DFT results

Within rev-vdW-DF2//r2SCAN+rVV10, the reaction O-WF5* + glycol → O-WF4(OCH2CH2OH)* + HF (co-reactant's ligand exchange; following O-H* + WF6 → O-WF5* + HF; the grafted W is bonded to one O of the surface) on α-cristobalite SiO2(101) with 4.9 single silanols per nm² (1.63 nm² cell) (remark: not checked against measurements) is found to have an adsorption energy before reaction (negative if bound) of -1.03 eV, a reaction energy (from the separated reactants to the separated products) of -0.49 eV, a reaction energy (from the separated reactants to the separated products, at the best site found) of -0.58 eV, a reaction energy (from the separated reactants to the adsorbed products, before desorption) of -1.03 eV and a desorption energy of the gaseous product of 0.54 eV.